DFT results

(110) tetragonal Zr₂CN surface (P4/mmm), slab thickness = 6.9 Å / r2SCAN meta-GGA / E_surf 1.62 J m⁻²
zinc-blende CdSe (F-43m), (110) surface, 11.0 Å film / PET-MAD-S 1.6 (machine-learned potential) / E_surf 0.37 J m⁻²
(101̄0) wurtzite magnesium telluride surface (P6₃mc), slab thickness = 16.0 Å / DFT-LDA (remark: doubtful: it includes the strain energy of another functional's geometry) / E_surf 0.42 J m⁻²
(100) monoclinic ordered CoGe₀.₅Si₀.₅ surface (P2₁), slab thickness = 8.9 Å / DFT-LDA / E_surf 1.96 J m⁻²